Simulation summary

## hydroxylated α-Al$_{2}$O$_{3}$(0001) slab carrying 15.3 bridging OH groups per square nanometre, reaction O-H* + P(NMe2)3 → O-P(NMe2)2* + HNMe2 (first ligand exchange), 1.37 nm² supercell
r²SCAN+rVV10 results
new P-O bond length in the product: 1.62 Å

## F⁻-induced scission of the Zr–O bond of Zr(OH)$_{3}$-OSi(OH)$_{3}$ (a model cluster for Zr silicate) in water, with 3 extra explicit water molecules and 1 M etchant, route where the new group first attaches to the metal
r²SCAN-D4/SMD//B3LYP-D4 results
remark: this method missed its lab check; includes the metal's uptake of water; the metal may hold too few waters; forms with a further bridge, which can be much lower, were left out
Gibbs free energy of the first transition state (Zr-F bond formation and Zr-O bond cleavage) relative to the separated reactants at 25 °C: -15.1 kJ/mol

## HfO$_{2}$ in the amorphous state, reaction Hf-O + H2S → Hf-SH + H-O of one molecule with one Hf-O bond, for the bond that gave the lowest TS in the search
r²SCAN on r²SCAN+rVV10 geometries results
remark: barely checked against measurements; a learned potential made the glass; probably about 0.2 eV too low, to judge by coupled cluster on molecules; the search is unsure in glasses with a metal; the molecule may have easier ways to react; the attacked bond doesn't fully break; a higher saddle may lie on the way
activation energy E$_{a}$ from the lowest-energy pre-reaction state at the bond: 0.87 eV

## the gas-phase addition MoO2(acac)2 + NH3 → Mo(NH2O)(acac)2(OH), acac: acetylacetonate
ωB97X-D3(BJ) results
relative entropy ΔS of the singlet TS in step 1 of 2 at 298 K and 1 bar (separated reactants as zero): -147.8 J/(mol K)
ΔE$_{ZPE}$ (separated reactants → transition state of singlet step 1 of 2): 9.0 kJ/mol

## a Si vacancy near the interface of SiO2 on Si(111), 0.9 Å into the Si from interface 1, at a site bonded to 1 O + 3 Si
HISS results
remark: one site in one model; shallow levels aren't counted; includes a wider rearrangement of the stack; the carrier is trapped on other atoms nearby; its rebonding leaves an atom further out short of a bond; a broken-symmetry spin state
thermodynamically stable charge state with the Fermi level at the Si valence band maximum: 0.00 e

## initially bare Pd(111), after adsorbing 7.6 Br per nm², reaction 1/2 Br2(g) → Br(surface), 0.79 nm² cell
RPBE//r²SCAN+rVV10 results
remark: r2SCAN+rVV10 missed its lab check; a rebuilt layer, which a real surface needn't reach; its electronic state is in doubt; r2SCAN+rVV10's magnetism here may be an artefact
mean reaction energy between zero coverage and this coverage: -0.78 eV
ΔE$_{r}$ averaged over the coverage interval starting at 5.1 nm⁻² and ending at this coverage: 0.07 eV

## In-Ga-Zn oxide (amorphous, 2:3:1 metal atomic ratio), O atom (bonded to 2 In and 1 Ga; 3.91 Å from the defect) at an O vacancy holding two H (charge +2; as one H on metal and a hydroxyl; the missing O was bonded to 2 In and 2 Ga; nearest metals Ga at 1.9 Å, Ga at 2.4 Å, In at 2.5 Å, In at 3.0 Å and In at 3.4 Å)
LAK on r²SCAN geometries results
remark: such values missed their lab check; a learned potential made the glass
nuclear quadrupole coupling constant C_Q of ¹⁷O: 4.02 MHz

## reactant complex of the gas-phase protolysis SiH2(N(CH3)2)(OH) + H2O → SiH(N(CH3)2)(OH)2 + H2, multiplicity = 1
ωB97M-V//ωB97X-D3(BJ) results
remark: not checked against measurements
enthalpy relative to the separated reactants at 298 K: -27.2 kJ/mol